Compound & Space group & Case & Method & Remark & Result & experiment \\
\hline
SrNb7O9 & No. 123 & neutral niobium vacancy defect (v_Nb) (site 2 of 3), pure-element reservoirs, 34-atom supercell & MACE-MPA-0 (machine-learned potential) & - & energy of formation 2.8 eV & - \\
Sc7InN8 & No. 123 & yttrium replacing scandium (Y_Sc) (site 1 of 4), dopant: Y, 3.57% & HSE06 & - & lattice parameter along the a axis 3.196 Å; c-axis lattice parameter 18.12 Å; average bond length at the dopant site (6 nearest neighbors) 2.335 Å; ΔV_atom/V_atom 0.912 % & - \\
In2Al3Sb5 & No. 44 & - & SCAN+rVV10 & doubtful: it includes the strain energy of another functional's geometry & heat of formation -0.2 eV/atom & - \\
LaRu2GeP & I4mm & (100) surface, 6.2 Å film & r²SCAN & - & surface energy σ 1.9 J/m² & - \\
Y5RhPd4(101) & No. 123 & 6.8 Å thick layer & r²SCAN & - & ⟨d_NN⟩ 2.814 Å; slab thickness between the outermost nuclei 5.405 Å; separation of the closest pair of atoms 2.631 Å & - \\
WMo3Se5Te3 & No. 6 & neutral tungsten on the tellurium site (W_Te) (site 3 of 3), cell size N_atoms = 24 & TASK & - & computed largest eigenvalue gap in the neighborhood of the Fermi level 0.250 eV; computed energy separation between the highest filled and lowest empty states 0.000 eV & - \\
Hg3STe2(100) & No. 36 & 6.7 Å thick layer & HSE03 & - & computed band gap 1.7 eV & - \\
MgO (magnesium monoxide) & - & gallium replacing magnesium (Ga_Mg), dopant: Ga, 6.25% & DD-r2SCANH & - & computed largest eigenvalue gap in the neighborhood of the Fermi level 4.665 eV; computed energy separation between the highest filled and lowest empty states 2.003 eV & undoped MgO (Fm-3m): band gap = 7.6 eV \\
GdSI & - & free-standing 2D crystal & HSE06 & - & computed largest eigenvalue gap in the neighborhood of the Fermi level 3.499 eV; computed energy separation between the highest filled and lowest empty states 3.499 eV; maximum local spin moment 7.012 Bohr magnetons & - \\
Mn2O3 & Ia-3 & neutral H interstitial, 40-atom cell & r2SCAN+rVV10 & - & computed energy separation between the highest filled and lowest empty states 0.000 eV & - \\
HfTi2AlN & No. 63 & - & HSE06 & doubtful: it includes the strain energy of another functional's geometry & heat of formation -1.0 eV/atom & - \\
HfNi2Si2 & No. 139 & gold replacing hafnium (Au_Hf), 1 of 5 replaced & r2SCAN+SOC & doubtful: it includes the strain energy of another functional's geometry & substitutional energy 4.2 eV & - \\
Fe7Ni2 & - & slab cut parallel to the (0001) plane, film thickness ~7 Å, {111}-oriented with respect to the parent cubic axes, Mn in place of the outermost Fe & optPBE-vdW & - & net magnetic moment μ 2.5 μ_B/atom & - \\
Mg2Cd3SSe4 & R3m & (11-20) surface, 6.3 Å film & PBEsol & - & conduction band minimum below the vacuum level 3.9 eV & - \\
Sc2PtPdGa4(010) & No. 38 & 4.2 Å thick layer & r²SCAN & - & mean density of states in a window of roughly ±0.2 eV centred on E_F 0.646 states/eV per atom & - \\
CdI2-type hafnium(IV) telluride & - & bromine replacing tellurium (Br_Te), 1 of 18 replaced & rVV10 & - & mean density of states in a window of roughly ±0.4 eV centred on E_F 0.316 states/eV per atom & - \\